Computed values

Pm-3m TmIn3(100)/I41/a NbO2(101) stack by r²SCAN+rVV10 (remark: this method failed a lab check: work of separation) => work of separation W_sep 1.49 J/m2